Calculated properties

Formula; Symmetry; System; Method; Formation enthalpy [eV]
ordered Cd0.8Zn0.2Te; R3m, rhombohedral; point defect V_Zn×, Zn-rich conditions; r2SCAN+rVV10; 2.5